First-principles data

Crystal  Space group  Functional  Calculated bandgap [eV]
Mn3RuN  P-4m2, tetragonal  DFT (PBEsol)  0.00
Pb2F3  P-3, trigonal  r2SCAN+rVV10  0.00